## InGaZnO4 (amorphous, quench rate = 3 K/ps), Ga atom (neighbours O at 1.84, 1.84 and 2.02 Å; nearest metal Zn at 2.78 Å; 2.04 Å from the defect) with the most spin in its sphere at an O vacancy (charge +1; the missing O was bonded to 1 In, 1 Ga and 2 Zn; nearest metals Zn at 1.9 Å, Ga at 2.0 Å, In at 2.5 Å, Zn at 2.9 Å and Ga at 3.7 Å)
r²SCAN results
remark: a learned potential made the glass; this form is never the stable one in HSE06
N_s↑ − N_s↓ in the atom's PAW sphere: 0.155 electrons
p-projected spin density integrated over the atomic PAW sphere: 0.121 electrons
local d spin magnetization in the PAW sphere: 0.002 electrons